compound	space group	system	functional	remark	ionization potential [eV]
zinc-blende Si0.5Ge0.5	F-43m	(110) face, H-capped slab of thickness 7.8 Å	PW91	-	4.6
delafossite CuInO2	R-3m	(11-20) surface, 10.1 Å film	PBEsol+D3	-	4.7
rhombohedral GeSb2Se2Te2	R3m	nanosheet, 1L	HSE06	doubtful	6.2
3R-silver indium oxide	-	(11-20) face, film thickness 8.2 Å	PBEsol	-	5.1
Bi2S3 (bismuth trisulfide)	-	nanosheet	PBE+D3(BJ)	-	6.4
K2S3	Cmc21	(100) surface, 3.6 Å film	PBEsol	-	4.8
karrooite (MgTi2O5)	Cmcm	(001) surface, 5.1 Å film	PBE	-	6.0
W2MoS5Se	Cm	sheet, 1 layer	HSE06@PBE	doubtful	5.9
rutile hafnium dioxide	-	(001) face, film thickness 8.0 Å	HSE06@PBE	-	6.4
CdI2-type hafnium disulphide	-	nanosheet, 2-layer stack	LDA	-	6.4
monoclinic GeSi2	C2/m	(100) face, H-capped slab of thickness 5.8 Å	optB88-vdW	-	5.1
β-silicon nitride	-	(0001) face, film thickness 7.3 Å	PBEsol+D3	-	5.7
theta-aluminium oxide	-	(100) face, film thickness 11.6 Å	PBEsol	-	6.9
Al2PAs	Pmn21	(110) surface, 6.8 Å film	PW91	-	5.6
rhombohedral InGaAsBi	R3m	(11-20) face, film thickness 13.2 Å	LDA	-	4.6
scheelite-type silver perrhenate	-	(001) face, film thickness 8.7 Å	r2SCAN	-	7.4
orthorhombic Ta2O5 (tantalum(V) oxide)	Pmmn	(010) face, film thickness 19.5 Å	RPBE	-	5.5
SnOS	P213	(001) surface, 11.5 Å film	PBEsol	-	6.3
SnPtTeSSe2	-	Sn_Te^{0} defect in a sheet, 36-atom supercell	PBE	doubtful	4.9
trigonal ordered Cd0.5Zn0.5S	P3m1	(11-20) face, film thickness 5.9 Å	HSE06@PBE	-	6.8
BiSb3S6	-	nanosheet	PBE+D3(BJ)	doubtful	5.6
rhombohedral InAlS3	R3c	(11-20) face, film thickness 12.6 Å	PBE	-	6.0
monoclinic CoNiBr4	C2/m	nanosheet, 2-layer stack	PBE+U	-	6.4
alpha-quartz germanium oxide	-	(0001) face, film thickness 5.8 Å	LDA	-	8.2
Hf3S5Te	-	nanosheet	HSE06	-	6.4
MoSeTe	P3m1	sheet, 2 layers	HSE06@PBE	-	4.4
monoclinic ordered Ba0.5Sr0.5FI	P21/m	(010) face, film thickness 9.1 Å	LDA	-	6.1
monoclinic In4AlGaAs6	Cm	(010) face, film thickness 18.9 Å	HSEsol	-	5.2
SiO2 (silicon dioxide)	-	(001)-oriented slab, ≈9 Å thick, O → S substitution at the outermost O sites	PBE+D3	-	7.1
trigonal LuYO3	P3m1	(11-20) face, film thickness 3.6 Å	HSE06@PBE	-	6.0
beta-thorium(IV) chloride	-	(110) face, film thickness 14.9 Å	PBEsol	-	8.2
ordered PtSe0.75S0.75Te0.5	-	nanosheet	HSEsol	doubtful	5.1